{"compound": "amorphous In-Ga-Zn oxide (In:Ga:Zn = 3:1:2)", "system": "O atom (bonded to 1 In, 1 Ga and 1 Zn; 3.59 Å from the defect) at interstitial H (charge +1; as a hydroxyl; nearest metals Zn at 2.4 Å, In at 2.7 Å, In at 2.7 Å, In at 2.7 Å and Ga at 3.4 Å)", "method": "HSE06 on r2SCAN geometries", "remark": "such values missed their lab check; a learned potential made the glass", "¹⁷O quadrupole coupling C_Q (eQV_zz/h) [MHz]": 5.33}